Simulation summary

Formula  Symmetry  System  Theory  Remark  Result
cristobalite-type boron phosphate  #82  -  GGA-PBE  -  electron band mass 0.58 m₀
orthorhombic MoTi₂ZrSi₈  #21  -3.6% uniaxial strain along [001]  GGA-PBE  -  calculated band-gap energy 0.00 eV
trigonal Re₃WS₄Te₄  #156  -  GGA-PBE  -  calculated band-gap energy 0.00 eV
Cd2ZnTe3  I-4m2  -  Stillinger-Weber (force field)  -  volume 32.0 Å³/atom
trigonal AlGaN₂  #156  -  PBE+D3(BJ)  -  volume 11.2 Å³/atom
monoclinic AlGaIn₂Sc₄N₈  #8  -  GGA-PBEsol  doubtful  electron band mass 0.43 m₀
rhombohedral InAg  #166  -  GGA-PBE  doubtful  Fermi velocity averaged over the Fermi surface 12.11 10⁵ m/s
rhombohedral Zn₂Cu₂MgO₅  #160  -  WC  doubtful: it includes the strain energy of another functional's geometry  formation enthalpy -1.23 eV atom⁻¹
monoclinic SnTi₂Pb₃O₉  #6  -  GGA-PBEsol  -  formation enthalpy -2.10 eV atom⁻¹
Cu3Au-type Pt₃Mn  -  -  revPBE  -  density of states within about 0.2 eV of the Fermi energy 0.827 states/eV per atom; Fermi velocity averaged over the Fermi surface 4.094 10⁵ m/s; spin polarisation near the Fermi level 17.55 %; polycrystalline shear modulus in the Voigt-Reuss-Hill approximation 80.12 GPa; VRH Young's modulus 211.4 GPa; elastic stiffness coefficient c11 268.0 GPa
monoclinic SnGeTe₂  #8  -  GGA-PBEsol  -  d_min(Te–first shell) 2.870 Å; largest Te–ligand distance in the first coordination shell 3.210 Å
Ni2CuSn  R3m  -2% biaxial strain in the (0001) plane  GGA-PBEsol  -  density of states within about 0.2 eV of the Fermi energy 0.437 states/eV per atom; ΔE vs. the undeformed cell 10.43 meV per atom; mean biaxial stress (tension positive) -6.654 GPa